Simulation summary

Cu (space group No. 225), interstitial O at the 60° dislocation with Burgers vector b = 1/2⟨110⟩, Burgers vector b = 1/2⟨110⟩, ξ = ⟨110⟩, glide on (111), linear defect density of 1 per 7.6 Å by PBEsol (remark: the same calculation in r2SCAN missed its lab check) => Eb to the dislocation, positive if attractive 0.62 eV